- tetragonal P42/nmc Hf0.5Zr0.5O2 co-doped with La on 6.25% of cation sites and Cl on 3.12% of anion sites, stress-free, Hf15Zr15La2O62Cl2 SQS supercell, one configuration: r2SCAN+rVV10 (remark: the tetragonal cell is distorted, and is tetragonal only on average) cell volume per cation 34.99 Å³
- vacancy-compensated Nd-doped Pca2₁ ZrO2, Nd on 6.25% of cation sites and vacancies on 1.56% of O sites, film constrained in plane to the (001) net of the polar phase, biaxially strained by -2%, own lowest-energy orientation, alloy modeled by one Zr30Nd2O63 SQS: r2SCAN+rVV10 cell volume per cation 34.36 Å³, mean in-plane stress (tensile positive) -1.0 GPa
- tetragonal (P42/nmc) HfO2 with Nd on 6.25% of the cation sites and compensating vacancies on 1.56% of the O sites, clamped to the polar phase's (111) plane at -2% biaxial strain, in its own lowest orientation, one quasi-random Hf30Nd2O63 cell: r2SCAN+rVV10 (remark: the tetragonal cell is distorted, and is tetragonal only on average) cell volume per cation 33.18 Å³, mean in-plane stress (tensile positive) -3.6 GPa
- layered hexagonal (held flat) AlN with Hf on 6.25% of the cation sites and compensating vacancies on 2.08% of the cation sites, clamped to the wurtzite phase's (0001) plane at 0% biaxial strain, one quasi-random Al44Hf3N48 cell: r2SCAN+rVV10 cell volume per cation 19.13 Å³, c/a ratio 1.429, mean in-plane stress (tensile positive) -28.8 GPa
- vacancy-compensated Lu-doped Pca2₁ Hf0.5Zr0.5O2, Lu on 6.25% of cation sites and vacancies on 1.56% of O sites, (111)-oriented film at 0% epitaxial strain, biaxial, one Hf15Zr15Lu2O63 special quasirandom structure, uniform switching through the Pbcm phase, oxygen ions passing through the cation planes: r2SCAN+rVV10 transition-state cell volume normalized per cation site 33.20 Å³, calculated bandgap (at the transition state) 3.78 eV
- wurtzite ZnO doped with Li on 4.17% of cation sites and charge-compensated by vacancies on 2.08% of the O sites, cell relaxed to zero stress, single Zn46Li2O47 SQS, all units switched together via the layered hexagonal phase: r2SCAN+rVV10 transition-state cell volume normalized per cation site 22.39 Å³, lattice parameter ratio c/a of the transition-state structure 1.298, calculated bandgap (at the transition state) 1.28 eV
- vacancy-compensated La-doped Pca2₁ ZrO2, La on 6.25% of cation sites and vacancies on 1.56% of O sites, (111)-oriented film at 0% epitaxial strain, biaxial, one Zr30La2O63 special quasirandom structure, uniform switching through the t-phase: r2SCAN+rVV10 transition-state cell volume normalized per cation site 34.63 Å³, calculated bandgap (at the transition state) 3.85 eV
- Al,W-codoped polar orthorhombic ZrO2 (Pca2₁) with 6.25% Al and 3.12% W on the cation sites, stress-free, one Zr29Al2WO64 SQS, homogeneous ferroelectric reversal along the tetragonal-mediated path: r2SCAN+rVV10 (remark: the tetragonal structure is distorted) transition-state cell volume normalized per cation site 33.79 Å³, calculated bandgap (at the transition state) 3.12 eV